Simulation summary

Compound, Symmetry, System, Theory, Remark, Result
PtSeTe, No. 156, "P dopant on a Te site (PTe), site fraction 1/9", DFT (PBE), -, ΔE_sub 0.2 eV
alpha-magnesium antimonide, -, "neutral vacant Mg site (VMg) (6-fold site), supercell of 45 atoms, under antimony-rich conditions", DFT (LDA), doubtful: it includes the strain energy of another functional's geometry, defect formation energy 1.4 eV
PdSeS, No. 14, "(001) slab, 11.3 Å thick layer", DFT (PBEsol), -, mean nearest-neighbour distance 2.269 angstrom; film thickness (nucleus to nucleus) 9.360 angstrom; minimum atomic pair distance r_min 2.059 angstrom
ordered MgS0.5Se0.25Te0.25, No. 156, -, hybrid DFT (HSE06), -, calculated minimum direct band gap 2.310 eV